Computed values

Q: What does DFT (r2SCAN) give for the recoil ejection of Cl from the surface of slab of Si(100)-(2×1) with the dimer atoms capped by one OH each along one side of the row and one H each along the other, and 3.4 OH per nm² subsequently exchanged for Cl (Cl recoil perpendicular to and away from the surface, outermost site, 1 Cl–Si surface bond, cell area 1.18 nm², 0 K)?
A: The initial length of the Cl–Si bond to the surface is 2.07 Å and the pre-kick Bader charge of the kicked Cl is -0.75 e.